Within r²SCAN, CsKAu intermetallic (Cmcm) is found to have a minimum plasma frequency over polarization directions of 1.61 eV, a solar absorptivity of a planar surface of 68 %, a luminous transmittance in daylight (200 nm film) of 1 % and an ω_p,mid/ω_p,max (principal values) of 0.82.
Within PBEsol, MgPdSn intermetallic (F-43m) (wavelength: 633, thickness: 10) is found to have a minimum plasma frequency over polarization directions of 7.45 eV, a transparency bandwidth above the lowest plasmon energy of 0.00 eV, a reflectivity at 633 nm of 87 %, a plasmonic quality factor −ε_1/ε_2 at 633 nm of 4.00, a CIELAB L* of 88 and a colour coordinate a* of 1.
Within r²SCAN, RbMo3S3 (rubidium molybdenum sulfide) (P63/m) is found to have a minimum plasma frequency over polarization directions of 0.02 eV, a solar absorptivity of a planar surface of 66 %, a luminous transmittance in daylight (200 nm film) of 6 % and an ω_p,mid/ω_p,max (principal values) of 0.01.
Na2Sr2Pd intermetallic (I4/mmm) was studied in r²SCAN, where its minimum plasma frequency over polarization directions equals 3.54 eV, its solar absorptivity of a planar surface equals 28 %, its plasmonic quality factor −ε_1/ε_2 at 633 nm equals 1.93, its reflectivity at 633 nm equals 76 %, its luminous transmittance in daylight (10 nm film) equals 65 % and its ΔR between polarizations at 633 nm equals 8 points.
Within r²SCAN, PbNb3S6 (P63/mcm) is found to have a minimum plasma frequency over polarization directions of 0.55 eV, a solar absorptivity of a planar surface of 67 %, a luminous transmittance in daylight (200 nm film) of 0.0 %, an ω_p,mid/ω_p,max (principal values) of 1, a reflectivity at 555 nm of 35 % and a plasmonic quality factor −ε_1/ε_2 at 555 nm of 0.00.
AgIBr (P-1) (wavelength: 700, thickness: 10) was studied in r²SCAN, where its minimum plasma frequency over polarization directions equals 0.62 eV, its transparency bandwidth above the lowest plasmon energy equals 1.06 eV, its reflectivity at 700 nm equals 45 %, its plasmonic quality factor −ε_1/ε_2 at 700 nm equals 0.64, its CIELAB L* equals 71 and its colour coordinate a* equals 0.00.
BaYSi4 (P6/mmm) (wavelength: 633, thickness: 10) was studied in PBE, where its minimum plasma frequency over polarization directions equals 2.82 eV, its reflectivity at 633 nm equals 67 %, its plasmonic quality factor −ε_1/ε_2 at 633 nm equals 0.63, its CIELAB L* equals 83, its colour coordinate a* equals 1 and its CIELAB b* equals 5.
Within PBE, PdPb2 intermetallic (Fm-3m) (wavelength: 633, thickness: 10) is found to have a minimum plasma frequency over polarization directions of 6.99 eV, a reflectivity at 633 nm of 86 %, a plasmonic quality factor −ε_1/ε_2 at 633 nm of 2.75, a CIELAB L* of 90, a colour coordinate a* of -1 and a CIELAB b* of 23.
LiAuZn2 (Fm-3m) (wavelength: 633, thickness: 10) was studied in r²SCAN, where its minimum plasma frequency over polarization directions equals 8.63 eV, its lowest plasmon energy ħω_pl equals 8.46 eV, its transparency bandwidth above the lowest plasmon energy equals 0.00 eV, its reflectivity at 633 nm equals 83 %, its plasmonic quality factor −ε_1/ε_2 at 633 nm equals 2.42 and its CIELAB L* equals 87.
Within r²SCAN, PtGaGe (platinum gallium germanide) (P4/nmm) (wavelength: 1240, thickness: 10) is found to have a minimum plasma frequency over polarization directions of 6.01 eV, a reflectivity at 1240 nm of 78 %, a plasmonic quality factor −ε_1/ε_2 at 1240 nm of 0.79, a CIELAB L* of 83, a colour coordinate a* of 1 and a CIELAB b* of 11.
Within r²SCAN, Hf4ZnSi (hafnium zinc silicide) (P4/mcc) (wavelength: 1064, thickness: 10) is found to have a minimum plasma frequency over polarization directions of 2.70 eV, an ω_p,mid/ω_p,max (principal values) of 0.61, a reflectivity at 1064 nm of 61 %, a plasmonic quality factor −ε_1/ε_2 at 1064 nm of 0.09, a CIELAB L* of 78 and a colour coordinate a* of 0.00.
Ba3N4 (C2) (wavelength: 633, thickness: 10) was studied in r²SCAN, where its minimum plasma frequency over polarization directions equals 0.60 eV, its transparency bandwidth above the lowest plasmon energy equals 0.00 eV, its reflectivity at 633 nm equals 49 %, its plasmonic quality factor −ε_1/ε_2 at 633 nm equals 0.00, its CIELAB L* equals 70 and its colour coordinate a* equals 0.00.
Sr2Au9 intermetallic (Pmmm) (wavelength: 633, thickness: 10) was studied in PBEsol, where its minimum plasma frequency over polarization directions equals 3.17 eV, its reflectivity at 633 nm equals 67 %, its plasmonic quality factor −ε_1/ε_2 at 633 nm equals 0.80, its CIELAB L* equals 81, its colour coordinate a* equals 4 and its CIELAB b* equals 8.
BaPd2Al2 intermetallic (I4/mmm) (wavelength: 633, thickness: 10) was studied in PBEsol, where its minimum plasma frequency over polarization directions equals 3.53 eV, its reflectivity at 633 nm equals 75 %, its plasmonic quality factor −ε_1/ε_2 at 633 nm equals 1.31, its CIELAB L* equals 87, its colour coordinate a* equals -5 and its CIELAB b* equals 20.
BeTi3N4 (beryllium titanium nitride) (R3m) was studied in r2SCAN+rVV10, where its minimum plasma frequency over polarization directions equals 0.90 eV, its solar absorptivity of a planar surface equals 50 %, its plasmonic quality factor −ε_1/ε_2 at 633 nm equals 0.47 and its reflectivity at 633 nm equals 34 %.
Hf2BCl2 (R-3m) (wavelength: 633, thickness: 10) was studied in r2SCAN+rVV10, where its minimum plasma frequency over polarization directions equals 0.42 eV, its reflectivity at 633 nm equals 36 %, its plasmonic quality factor −ε_1/ε_2 at 633 nm equals 0.00, its CIELAB L* equals 63, its colour coordinate a* equals -2 and its CIELAB b* equals 21.
Within r²SCAN, In3TaF6 (indium tantalum fluoride) (P-1) (wavelength: 633, thickness: 10) is found to have a minimum plasma frequency over polarization directions of 0.00 eV, an ω_p,mid/ω_p,max (principal values) of 0.67, a transparency bandwidth above the lowest plasmon energy of 0.22 eV, a reflectivity at 633 nm of 58 %, a plasmonic quality factor −ε_1/ε_2 at 633 nm of 0.34 and a CIELAB L* of 82.
Within r²SCAN, CuZnS4 (copper zinc sulfide) (P21/c) is found to have a minimum plasma frequency over polarization directions of 2.86 eV, a solar absorptivity of a planar surface of 69 %, a plasmonic quality factor −ε_1/ε_2 at 633 nm of 0.00, a reflectivity at 633 nm of 16 %, a luminous transmittance in daylight (10 nm film) of 77 % and a ΔR between polarizations at 633 nm of 2 points.
Ta2W2Al11 intermetallic (C2/m) (wavelength: 633, thickness: 10) was studied in r²SCAN, where its minimum plasma frequency over polarization directions equals 1.46 eV, its reflectivity at 633 nm equals 53 %, its plasmonic quality factor −ε_1/ε_2 at 633 nm equals 0.00, its CIELAB L* equals 77, its colour coordinate a* equals 1 and its CIELAB b* equals 1.
MgHf3N4 (magnesium hafnium nitride) (Pm-3m) was studied in r²SCAN, where its minimum plasma frequency over polarization directions equals 6.70 eV, its solar absorptivity of a planar surface equals 31 %, its plasmonic quality factor −ε_1/ε_2 at 633 nm equals 0.93, its reflectivity at 633 nm equals 52 %, its ΔR between polarizations at 633 nm equals 0 points and its ω_p,mid/ω_p,max (principal values) equals 1.
Within PBEsol, LiMg2Au intermetallic (Fm-3m) (wavelength: 633, thickness: 10) is found to have a minimum plasma frequency over polarization directions of 7.33 eV, an ω_p,mid/ω_p,max (principal values) of 1, a transparency bandwidth above the lowest plasmon energy of 0.00 eV, a reflectivity at 633 nm of 85 %, a plasmonic quality factor −ε_1/ε_2 at 633 nm of 3.21 and a CIELAB L* of 82.
Within r2SCAN+rVV10, BaAs (barium arsenide) (Fm-3m) is found to have a minimum plasma frequency over polarization directions of 3.16 eV, a solar absorptivity of a planar surface of 55 %, a plasmonic quality factor −ε_1/ε_2 at 555 nm of 0.00, a reflectivity at 555 nm of 6 %, a luminous transmittance in daylight (10 nm film) of 84 % and a ΔR between polarizations at 555 nm of 0 points.
CaMgIn intermetallic (P-62m) (wavelength: 300, thickness: 10) was studied in PBEsol, where its minimum plasma frequency over polarization directions equals 1.18 eV, its ω_p,mid/ω_p,max (principal values) equals 0.21, its reflectivity at 300 nm equals 60 %, its plasmonic quality factor −ε_1/ε_2 at 300 nm equals 1.11, its CIELAB L* equals 84 and its colour coordinate a* equals 2.
BaPd2In2 intermetallic (P4/nmm) (wavelength: 532, thickness: 10) was studied in PBEsol, where its minimum plasma frequency over polarization directions equals 3.12 eV, its reflectivity at 532 nm equals 61 %, its plasmonic quality factor −ε_1/ε_2 at 532 nm equals 0.94, its CIELAB L* equals 83, its colour coordinate a* equals 0.00 and its CIELAB b* equals 20.